According to r2SCAN, the Y-Co-Cu compound Y<sub>3</sub>Co<sub>7</sub>Cu<sub>2</sub> (space group R-3m) (with the lattice vectors of Y<sub>3</sub>Co<sub>7</sub>Pt<sub>2</sub>) has a DOS within ~0.4 eV of E<sub>F</sub> of 0.761 states/eV per atom, a spin polarization near E<sub>F</sub> of -47.07 % and a maximum atom-resolved spin moment of 1.694 Bohr magnetons.

At the r2SCAN level, La3Hg3Sb4 (space group I-43d) shows a DOS within ~0.4 eV of E<sub>F</sub> of 0.530 states/eV per atom.

At the LDA level, the strontium manganese gallium oxide Sr<sub>2</sub>MnGa<sub>2</sub>O<sub>6</sub> (space group R-3m) (under 5 GPa pressure) shows a DOS within ~0.4 eV of E<sub>F</sub> of 0.088 states/eV per atom, a spin polarization near E<sub>F</sub> of -69.95 % and a maximum atom-resolved spin moment of 2.720 Bohr magnetons.

According to r2SCAN, Y<sub>6</sub>O<sub>3</sub>N<sub>2</sub> (space group C2/m) has a DOS within ~0.4 eV of E<sub>F</sub> of 0.338 states/eV per atom.

According to PBEsol, PuPd2Si2 (space group I4/mmm) has a DOS within ~0.4 eV of E<sub>F</sub> of 1.683 states/eV per atom and a maximum atom-resolved spin moment of 4.846 Bohr magnetons.

At the r2SCAN level, NbFeIrNi (space group Pmmm) (spins parallel) shows a DOS within ~0.4 eV of E<sub>F</sub> of 0.468 states/eV per atom, a spin polarization near E<sub>F</sub> of -44.01 % and a maximum atom-resolved spin moment of 2.423 Bohr magnetons.

According to r2SCAN, La3Cu4Ge4 (space group I-43m) has a DOS within ~0.4 eV of E<sub>F</sub> of 0.503 states/eV per atom.

According to SOGGA, the Co-Pt-Fe compound CoPt<sub>4</sub>Fe<sub>3</sub> (space group I4/mmm) (remark: not the ground state; doubtful: the cells may be in different spin or electronic states, so their differences needn't come from the stated change) has a DOS within ~0.4 eV of E<sub>F</sub> of 1.111 states/eV per atom, a spin polarization near E<sub>F</sub> of -12.28 % and a maximum atom-resolved spin moment of 2.952 Bohr magnetons.

According to PBEsol, Ta2MnAu9 (space group P4/mmm) (remark: doubtful) has a DOS within ~0.4 eV of E<sub>F</sub> of 1.102 states/eV per atom.

According to PBEsol, the copper silver lead telluride Cu<sub>3</sub>AgPb<sub>2</sub>Te<sub>6</sub> (space group P1) (ε_[001] = +3%, uniaxial) has a DOS within ~0.4 eV of E<sub>F</sub> of 0.541 states/eV per atom, a strain energy E<sub>s</sub> of 3.145 meV atom⁻¹ and a longitudinal stress in uniaxial tension (+) or compression (−) of 1.039 GPa.

At the LDA level, the Ti-Ru-Ir compound Ti<sub>3</sub>Ru<sub>2</sub>Ir (space group I4/mmm) (+2.4% (001) biaxial strain) shows a DOS within ~0.4 eV of E<sub>F</sub> of 0.911 states/eV per atom.

According to r2SCAN, the Pt-Mn compound PtMn (space group P4/mmm) ([100] axis strained by +2.25%, remaining dimensions unchanged) (remark: doubtful: the run may have ended in a false, metastable or unconverged electronic or spin state) has a DOS within ~0.4 eV of E<sub>F</sub> of 0.356 states/eV per atom and a maximum atom-resolved spin moment of 3.941 Bohr magnetons. Experiment gives unstrained PtMn (P4/mmm) an ordered moment of 4.3 μB (for Mn, atomically ordered).

According to r2SCAN, the lanthanum yttrium arsenide LaY<sub>5</sub>As<sub>6</sub> (space group C2/m) (-2% (010) biaxial strain) has a DOS within ~0.4 eV of E<sub>F</sub> of 0.092 states/eV per atom, a strain energy E<sub>s</sub> of 11.26 meV atom⁻¹ and a ⟨σ<sub>∥</sub>⟩ (tension positive) of -3.566 GPa.

According to HSE06, the Pt-Ni-Cu-Al compound Pt<sub>2</sub>Ni<sub>3</sub>CuAl<sub>6</sub> (space group Amm2) has a DOS within ~0.4 eV of E<sub>F</sub> of 0.247 states/eV per atom.

At the LDA level, the chromium arsenide CrAs<sub>2</sub> (space group Pnnm) (AFM ↑↓↑↓) shows a DOS within ~0.4 eV of E<sub>F</sub> of 0.780 states/eV per atom, a maximum atom-resolved spin moment of 1.510 Bohr magnetons and an energy relative to the ferromagnetically initialized state of 57.49 meV per Cr atom.

According to HSE12, SnGePb4 (space group P-3m1) has a DOS within ~0.4 eV of E<sub>F</sub> of 0.184 states/eV per atom.